Computed values

When Sc2PtAg (space group P4/mmm) is calculated with r2SCAN, the shortest Sc–Pt bond length is 2.84 Å and the shortest Sc–Ag bond length is 2.96 Å. When Sr2BiCmO6 (space group P21/c) is calculated with r2SCAN, the shortest Bi–O bond length is 2.12 Å, the d_NN(Cm–O) is 2.30 Å and the shortest Sr–O bond length is 2.51 Å. We ran r²SCAN+rVV10 on barium mercury uranium bromide (BaHgUBr6) (space group P-31c) and found that its shortest U–Br bond length is 2.79 Å, its shortest Ba–Br bond length is 3.23 Å and its shortest Hg–Br bond length is 3.51 Å. We ran r²SCAN+rVV10 on Bi5Se5S2 (space group C2/m) and found that its shortest Bi–S bond length is 2.74 Å and its shortest Bi–Se bond length is 2.83 Å. We ran r²SCAN+rVV10 on C17H12Cl5N4Re (space group P-1) and found that its shortest Re–Cl bond length is 2.35 Å. We ran r²SCAN+U+rVV10 on Rb2CrI2Cl2 (space group Cmce) and found that its shortest Cr–Cl bond length is 2.39 Å, its shortest Cr–I bond length is 2.82 Å and its shortest Rb–Cl bond length is 3.41 Å. When intermetallic Hf4VBi2 (space group I4/mcm) is calculated with r2SCAN, the shortest Hf–V bond length is 2.71 Å and the shortest Hf–Bi bond length is 3.05 Å. We ran r²SCAN+rVV10 on Ba8As3PCl4 (space group R-3m) and found that its shortest Ba–P bond length is 3.19 Å, its shortest Ba–As bond length is 3.22 Å and its shortest Ba–Cl bond length is 3.37 Å. We ran r2SCAN on SnP4O12 (space group C2/c) and found that its shortest P–O bond length is 1.45 Å and its shortest Sn–O bond length is 2.00 Å. When intermetallic ZrNbCu (space group P4/nmm) is calculated with r2SCAN, the minimum Cu–Cu interatomic distance is 2.67 Å, the shortest Zr–Cu bond length is 2.74 Å and the minimum Nb–Nb interatomic distance is 2.80 Å. We ran r²SCAN+rVV10 on C21H15BrO (space group P-1) and found that its shortest C–H bond length is 1.08 Å, its minimum C–C interatomic distance is 1.34 Å, its shortest C–O bond length is 1.36 Å and its shortest C–Br bond length is 1.90 Å. We ran r²SCAN+rVV10 on IrTe2Cl (space group R3m) and found that its shortest Te–Cl bond length is 2.40 Å and its shortest Ir–Te bond length is 2.57 Å. We ran r²SCAN+rVV10 on sodium thallium strontium iodide (Na3Tl3SrI8) (space group R-3m) and found that its shortest Na–I bond length is 3.21 Å, its shortest Sr–I bond length is 3.28 Å and its shortest Tl–I bond length is 3.47 Å. When Ac2SiCl2 (space group P-3m1) is calculated with r²SCAN+rVV10, the shortest Ac–Cl bond length is 3.07 Å and the shortest Ac–Si bond length is 3.21 Å. When thorium protactinium oxide (ThPa4O10) (space group R-3m) is calculated with r2SCAN, the shortest Pa–O bond length is 2.33 Å and the shortest Th–O bond length is 2.39 Å. We ran r2SCAN on Sc6AsSe3S2 (space group C2/m) and found that its shortest Sc–S bond length is 2.58 Å, its shortest Sc–As bond length is 2.65 Å and its shortest Sc–Se bond length is 2.74 Å. We ran r2SCAN on PdAuBi (space group I4mm) and found that its shortest Au–Bi bond length is 2.84 Å and its shortest Pd–Au bond length is 2.96 Å. We ran r²SCAN+rVV10 on CsTlSiSeS2 (space group C2/m) and found that its shortest Si–S bond length is 2.08 Å, its shortest Si–Se bond length is 2.23 Å, its shortest Tl–S bond length is 2.94 Å and its shortest Cs–S bond length is 3.53 Å. We ran r2SCAN on hafnium aluminum silicide (Hf2AlSi) (space group Amm2) and found that its shortest Al–Si bond length is 2.47 Å and its shortest Hf–Si bond length is 2.76 Å. When rubidium potassium plutonium oxide (Rb2KPu3O12) (space group R-3m) is calculated with r2SCAN, the shortest Pu–O bond length is 1.79 Å, the shortest Rb–O bond length is 2.90 Å and the shortest K–O bond length is 2.92 Å. When intermetallic Sc3RuZn8 (space group P3m1) is calculated with r2SCAN, the minimum Zn–Zn interatomic distance is 2.47 Å, the shortest Sc–Ru bond length is 2.67 Å and the shortest Sc–Zn bond length is 2.84 Å. We ran r²SCAN+rVV10 on C5H4ClIN4O (space group P21/c) and found that its shortest H–O bond length is 0.97 Å, its shortest H–N bond length is 1.04 Å, its shortest C–H bond length is 1.08 Å, its shortest C–N bond length is 1.32 Å, its shortest C–Cl bond length is 1.72 Å and its shortest C–I bond length is 2.11 Å. When intermetallic Rh5Ir (space group Amm2) is calculated with r2SCAN, the shortest Rh–Ir bond length is 2.68 Å and the minimum Rh–Rh interatomic distance is 2.68 Å. When platinum arsenide (Pt3As2) (space group C2/c) is calculated with r2SCAN, the shortest Pt–As bond length is 2.44 Å.